1. 4H-SiC, yttrium-for-carbon substitution (Y$_{C}$), 4H polytype, C k site, charge state +3, off-site Y resembling an interstitial-vacancy pair, free-carrier scattering neglected, defect concentration 1×10²⁰ cm⁻³, directionally averaged: HSE06 (partly with r2SCAN force constants) + T-matrix and Boltzmann transport (remark: the same calculation in r2SCAN missed its lab check on dopants that give free carriers; the defect's scattering is probably a little low; from a small supercell, whose images affect the defect strongly) κ$_{L}$ (300 K, defect IFC perturbation only) 192 W/m-K